First-principles data

Al11 N1 O15 in P1, antisite nitrogen on the aluminum sublattice, crystallographic site 1a located at 0.52, 0.24, 0.86; r2SCAN with HSE06 band edges; (2+/+) double donor level above the valence band: 0.74 eV
As4 Hg1 In4 Se1 in R3m, missing arsenic atom, crystallographic site 3a located at 0, 0, 0.05; HSE06 (remark: further charges may be stable); (3+/+) transition level above the valence band: 0.14 eV; (3+/+) transition level below the conduction band: 0.16 eV; (+/0) donor level above the valence band: 0.30 eV; (+/0) donor level below the conduction band: 0.00 eV
diamond-cubic Ge in Fd-3m, vacancy of Ge next to a vacancy of Ge; r2SCAN; (0/-) acceptor level above the valence band: -0.03 eV
Be1 S4 Zn3 in I-42m, zinc interstitial; r2SCAN with HSE06 band edges (remark: further charges may be stable); (2+/0) transition level above the valence band: 2.82 eV; (2+/0) transition level below the conduction band: 1.18 eV
Zn3In2Se6 in R3, interstitial In; r2SCAN+rVV10 with HSE06 band edges (remark: further charges may be stable); (3+/+) transition level above the valence band: 1.45 eV; (3+/+) transition level below the conduction band: 0.44 eV
half-Heusler yttrium platinum antimonide, oxygen-on-antimony substitution; HSE06 (remark: further charges may be stable); (0/-) acceptor level above the valence band: 0.19 eV; (0/-) acceptor level below the conduction band: 0.60 eV
bismuth diselenide in C2/m, missing bismuth atom; r2SCAN+rVV10 with HSE06 band edges (remark: further charges may be stable); (-/3-) transition level above the valence band: 0.69 eV; (-/3-) transition level below the conduction band: 0.11 eV
rhombohedral lanthanum aluminate, hafnium-on-aluminum substitution neighboring a hafnium-on-aluminum substitution; r2SCAN (remark: the host may rearrange around Hf_Al–Hf_Al(0)); (2+/0) transition level above the valence band: 4.08 eV
Ge2 S1 Se1 in Pmc21, neodymium-on-germanium substitution, crystallographic site 2a located at 0, 0.11, 0; HSE06 (remark: 4f levels left out); (+/-) transition level above the valence band: 1.14 eV; (+/-) transition level below the conduction band: 0.42 eV
Ca2LaNbO6 in Pc, Cr on Nb's site; r2SCAN with HSE06 band edges; (0/-) acceptor level above the valence band: 2.00 eV; (0/-) acceptor level below the conduction band: 3.10 eV; (-/2-) double acceptor level above the valence band: 2.82 eV; (-/2-) double acceptor level below the conduction band: 2.28 eV
Ba4 Bi2 O1 in I4mm, oxygen interstitial; r2SCAN+rVV10 with HSE06 band edges (remark: further charges may be stable); (0/2-) transition level above the valence band: 0.15 eV
monoclinic zirconia in P21/c, hydrogen at an interstitial site neighboring an oxygen interstitial; HSE06; (3+/+) transition level above the valence band: 0.82 eV; (3+/+) transition level below the conduction band: 4.46 eV
cristobalite-type boron arsenate in I-4, boron interstitial; DD-RSH-CAM (remark: further charges may be stable); (3+/+) transition level above the valence band: 3.45 eV; (3+/+) transition level below the conduction band: 6.08 eV; (+/0) donor level above the valence band: 6.24 eV; (+/0) donor level below the conduction band: 3.30 eV; (0/-) acceptor level above the valence band: 6.77 eV; (0/-) acceptor level below the conduction band: 2.77 eV
cubic diamond (carbon), substitutional phosphorus neighboring substitutional phosphorus; HSE06 (remark: P_C–P_C(0) is lower with its parts further apart); (+/0) donor level above the valence band: 3.82 eV; (+/0) donor level below the conduction band: 1.48 eV
Ag2 Al1 Ga1 Se4 in I-4, missing aluminum atom; HSE06; (0/-) acceptor level above the valence band: 0.69 eV; (0/-) acceptor level below the conduction band: 1.19 eV; (-/2-) double acceptor level above the valence band: 1.22 eV; (-/2-) double acceptor level below the conduction band: 0.66 eV
amorphous Nb2O5, Co on Nb's site, mean over sites; HSE06 (remark: this method failed its lab check; a learned potential made the glass); (2-/3-) triple acceptor level above the valence band: 2.28 eV; (2-/3-) triple acceptor level below the conduction band: 2.03 eV